First-principles data

| crystal | case | theory | remark | result |
|---|---|---|---|---|
| amorphous In-Ga-Zn oxide (In:Ga:Zn = 4:2:3) | O atom (bonded to 1 In, 1 Ga and 1 Zn; 3.35 Å from the defect) at interstitial H (charge -1; as H on metal; nearest metals Zn at 1.6 Å, Zn at 2.0 Å, Ga at 2.5 Å, In at 3.2 Å and In at 3.2 Å) | LAK on r²SCAN geometries | such values missed their lab check; a learned potential made the glass; usually not the lowest form at this charge | NQCC C_Q for ¹⁷O 5.46 MHz |
| the reaction 3/2 MoSi2(s) + Mo(N(CH3)2)4(g) → Si3N4(s) + 5/2 MoC(s) + H2(g) + 11/2 CH4(g) | - | optB88-vdW//rev-vdW-DF2 | this method missed its lab check, putting depositions too far uphill | reaction energy from total electronic energies -11.18 eV; reaction free energy at 200 °C with each gas at 1 bar -14.71 eV; reaction free energy at 300 °C with each gas at 1 bar -15.30 eV; reaction free energy at 400 °C with each gas at 1 bar -15.88 eV |
| AlN | Co(i), chemical potentials referenced to the elemental phases | hybrid DFT (HSE06) | a lower state may be missing; a hybrid suits this metal reservoir poorly; not checked against measurements | formation energy at the VBM for charge state -1 10.71 eV |
| amorphous In-Ga oxide (In:Ga = 1:1) | In atom (neighbours O at 2.12, 2.15, 2.18, 2.20, 2.26 and 2.34 Å; nearest metal Ga at 3.05 Å; 4.8 Å from the defect) at an O vacancy (charge +1; the missing O was bonded to 1 In and 2 Ga; nearest metals Ga at 1.7 Å, Ga at 1.8 Å, In at 2.5 Å, In at 3.5 Å and In at 3.8 Å) | HSE06 on r²SCAN geometries | not checked against measurements; a learned potential made the glass; this method's Ga and In couplings were 30 to 70% too small in two measured radicals; the isotropic part lacks core polarization; this form is never the stable one in HSE06 | isotropic part of the ¹¹⁵In hyperfine tensor 65.2 MHz; ¹¹⁵In hyperfine coupling tensor principal component (smallest in magnitude) 63.3 MHz; ¹¹⁵In hyperfine interaction along the principal axis of second-strongest coupling 63.7 MHz; ¹¹⁵In HFCC (largest-magnitude principal component) 68.7 MHz |